Task: estimate the PET-OMat-S (machine-learned potential) result for Nb2MoO8 [Cmm2] (at 2.5 GPa).
Answer: average volume per atom 14.3 Å³/atom

Task: estimate the r2SCAN result for VPtAl [P6<sub>3</sub>/mmc, No. 194] (ferromagnetic) (remark: doubtful).
Answer: average volume per atom 14.9 Å³/atom

Q: What does HLE16 give for K<sub>2</sub>CdSnBr<sub>6</sub> [R3, No. 146]?
A: The CBM effective mass is 0.45 m₀.

Task: estimate the r2SCAN result for BaSbAs [P2<sub>1</sub>/m, No. 11].
Answer: average volume per atom 32.8 Å³/atom